Calculated properties

RPBE-D3//r2SCAN+rVV10 run on HCl(ads) on freestanding ML-WS2, coverage 0.72 per nm², intact (remark: not checked against measurements) finished: E_ads (negative for stable adsorption) = -0.19 eV
r2SCAN+rVV10 run on β-Si3N4(0001) with surface group densities of 6.0 nm⁻² (OH) and 6.0 nm⁻² (NH), tricarbonyl(cycloheptatriene)molybdenum adsorbed, 1.50 nm² cell (remark: the slab has a lower form) finished: shortest oxygen–hydrogen distance, from the molecule to the surface = 1.98 Å, adsorbate net charge from Bader analysis = 0.00 e
rev-vdW-DF2 run on CH adsorbate on Ir(211) finished: Bader charge on the adsorbate (net) = -0.35 e, work-function difference between the surface with and without the adsorbate, one adsorbate per 1.09 nm² = -0.16 eV, highest-frequency harmonic mode of the adsorbate = 2982 cm-1
RPBE ΔSCF on r2SCAN+rVV10 geometries run on Ru(0001), with a quarter layer of O in hcp hollows (2×2), Sn atom (bonded to 4 N, and to 2 Ru of the surface) of intact adsorbed Sn(NMe2)4, coverage 0.99 per nm² (remark: its lab check passed, but had no case like this; its calibration, in a metal, may not carry over; at best metastable, as a reacted form is lower; a bond of the surface opens) finished: Sn 3d5/2 core-level binding energy relative to EF (calibrated against one experimental peak) = 485.04 eV
GGA-PBEsol run on HfO2 with tungsten on 12.5% of its cation sites and charge-compensating vacancies on 6.25% of its cation sites, in the polar orthorhombic Pca2_1 phase, stress-free, one quasi-random Hf26W4O64 cell (remark: not checked against measurements) finished: a lattice parameter = 5.253 Å, b lattice parameter = 5.000 Å, cell parameter c = 5.050 Å
r2SCAN+rVV10 run on unsupported 4-cation-layer (100) slab cleaved from ferroelectric o-ZrO2 (Pca21), polar axis c, with 2 × (O replaced by 2 F) on each face per 26 Å² cell (remark: not checked against measurements) finished: polar displacement at the film center normalized to the bulk value (along the bulk polar direction) = 102 %, magnitude of the in-plane cation–anion polar displacement at the film center = 0.295 Å, absolute out-of-plane polar displacement of the cations with respect to the anions at mid-film = 0.000 Å
RPBE//rev-vdW-DF2 run on surface reaction SiFN(CH3)2* → SiN(CH3)2* + F* on the Si-terminated PtSi(011) surface (axes b < a < c) finished: activation barrier relative to the adsorbed reactant = 0.87 eV
HSE06 on r2SCAN geometries run on non-crystalline In-Ga oxide of metal composition In:Ga = 1:5, In atom (bonded to 5 O; to 6 O without the defect; 2.03 Å from the defect) at an O vacancy (charge +2; the missing O was bonded to 1 In and 3 Ga; nearest metals In at 2.0 Å, Ga at 2.2 Å, Ga at 2.4 Å, Ga at 2.8 Å and Ga at 3.3 Å) (remark: such values missed their lab check, which had only other elements; a learned potential made the glass; includes a lasting rearrangement of the glass) finished: C_Q (e²qQ/h) of ¹¹⁵In = 321 MHz
r2SCAN + spin-orbit coupling + Boltzmann transport with a constant relaxation time run on AuTl2 in I4/mcm, r2SCAN structure (remark: the same calculation in r2SCAN missed its lab check on Hall coefficients for a constant mean free path) finished: low-field ordinary Hall constant at 295 K for a field applied along the a direction (positive if hole-like) = -2.46 ×10⁻¹⁰ m³/C, initial slope dρ_H/dB of the ordinary Hall resistivity at 295 K for B ∥ c (negative if electron-like) = 0.494 ×10⁻¹⁰ m³/C, 295 K ordinary Hall coeff. (low field, avg. over directions, − for electrons, + for holes) = -1.48 ×10⁻¹⁰ m³/C
HSE06 on r2SCAN geometries run on amorphous InGaZnO4, In atom (neighbours O at 2.08, 2.19, 2.21, 2.22, 2.30 and 2.33 Å; nearest metal Ga at 2.96 Å; 6.39 Å from the defect) at an O vacancy holding one H (charge 0; as H on metal; the missing O was bonded to 1 In and 3 Zn; nearest metals Zn at 1.7 Å, Zn at 1.9 Å, Zn at 2.6 Å, In at 2.7 Å and Ga at 3.2 Å) (remark: a learned potential made the glass; this form is never the stable one in HSE06) finished: local s spin magnetization inside the PAW sphere = 0.001 electrons, spin-up minus spin-down p occupancy of the atom's PAW sphere = 0.000 electrons, d-projected spin population within the atomic PAW sphere = 0.000 electrons
HSE06-D3(BJ)//r2SCAN+rVV10 run on amorphous SiO2 with 4.1×10¹⁴ OH/cm², reaction O-H* + InMe3 → O-InMe2* + CH4 (InMe3 = trimethylindium) at a full inhibitor layer of (dimethylamino)trimethylsilane (bound by SiMe3(NMe2) + H* → SiC3H9* + C2H7N; 2.8 per nm²), 1.45 nm² cell (remark: not checked against measurements; one patch of a glass that a learned potential made; the slab has a lower form) finished: transition-state energy relative to the separated reactants = 0.82 eV, activation barrier from the adsorbed state = 1.43 eV, TS energy on the inhibited surface relative to that on the uninhibited surface, each at its best site = 1.39 eV, energy of the adsorbed products relative to the separated reactants = -0.66 eV, reaction energy from the separated reactants to the separated products = -0.99 eV
rev-vdW-DF2//r2SCAN+rVV10 run on amorphous HfO2 with 6.7×10¹⁴ OH/cm², tetrakis(dimethylamido)hafnium adsorbed on a full inhibitor layer of methoxytrimethylsilane (bound by SiMe3(OMe) + H* → SiC3H9* + CH4O; 2.5 per nm²), 1.19 nm² cell (remark: not checked against measurements; one patch of a glass that a learned potential made) finished: adsorption energy of the intact molecule, negative when bound = -0.70 eV